Simulation summary

Q: What does RPBE on r2SCAN+rVV10 geometries give for a shorted MIM structure with cobalt-terminated CoAl(001) plates and a (001)-oriented P4mm PbZr$_{0.5}$Ti$_{0.5}$O$_{3}$ insulator (16 cation planes thick, ending in (Zr,Ti)O2 below and PbO above, ordered alloy, CsCl-type CoAl strained to fit the film, abrupt single-domain model) (remark: not checked against measurements; an energy is sensitive to spin)?
A: The ΔE (P$_{up}$ state minus P$_{down}$ state) is -0.32 J m⁻².

Task: estimate the PBEsol with a finer k-mesh on r2SCAN+rVV10 geometries result for a short-circuited Mo(110)/ZrO$_{2}$(001)/Mo(110) capacitor with a polar Pca2_1 film (8 cation planes thick, bcc Mo strained to fit the film, abrupt single-domain model, polarization counted from cubic fluorite, with 1/2 O removed and 1/2 N added for each outermost cation at its top interface) (remark: not checked against measurements).
Answer: ΔE (P$_{up}$ state minus P$_{down}$ state) -0.15 J m⁻²

Q: What does LDA on r2SCAN+rVV10 geometries give for a shorted capacitor of tetragonal (P4mm) PbZr0.5Ti0.5O3 (001) between Pd(001) electrodes (16 cation planes thick, ending in (Zr,Ti)O2 below and PbO above, ordered alloy, fcc Pd strained to fit the film, single domain) (remark: not checked against measurements; an interface reacted)?
A: The ΔE (P$_{up}$ state minus P$_{down}$ state) is -0.81 J m⁻².

Task: estimate the PBEsol with a finer k-mesh on r2SCAN+rVV10 geometries result for a short-circuited Mo(110)/wurtzite Al$_{0.67}$Sc$_{0.33}$N(0001)/Mo(110) capacitor (8 cation planes thick, ordered alloy with zigzag chains of the rarer cation, bcc Mo strained to fit the film, single domain, with Ga in place of all the outermost cations at its top interface) (remark: not checked against measurements; an interface reacted).
Answer: ΔE (P$_{up}$ state minus P$_{down}$ state) -0.65 J m⁻²

Task: estimate the PBEsol with a finer k-mesh on r2SCAN+rVV10 geometries result for a shorted Hf$_{0.5}$Zr$_{0.5}$O$_{2}$-based FeCAP (Pca21 phase, (111) orientation) with Ir(111) electrodes (6 cation planes thick, ordered alloy, fcc Ir strained to fit the film, abrupt single-domain model, polarization counted from cubic fluorite, with 1/2 O removed and 1/2 N added for each outermost cation at its top interface) (remark: not checked against measurements).
Answer: ΔE (P$_{up}$ state minus P$_{down}$ state) 0.03 J m⁻²

Task: estimate the PBEsol with a finer k-mesh on r2SCAN+rVV10 geometries result for a shorted capacitor of polar (Pca21) Hf0.5Zr0.5O2 (001) between Ta-ended TaN(111) electrodes (8 cation planes thick, ordered alloy, rock-salt TaN strained to fit the film, abrupt single-domain model, polarization counted from cubic fluorite, with 1/2 O added for each outermost cation at its top interface) (remark: not checked against measurements; an electrode reconstructed).
Answer: ΔE (P$_{up}$ state minus P$_{down}$ state) 0.37 J m⁻²

Q: What does RPBE on r2SCAN+rVV10 geometries give for a shorted MIM structure with nickel-terminated NiAl(001) plates and a (001)-oriented P4mm PbTiO$_{3}$ insulator (16 cation planes thick, TiO$_{2}$ bottom and PbO top terminations, NiAl electrodes in the CsCl structure coherently strained to the film, atomically sharp monodomain model) (remark: not checked against measurements)?
A: The ΔE (P$_{up}$ state minus P$_{down}$ state) is -1.86 J m⁻².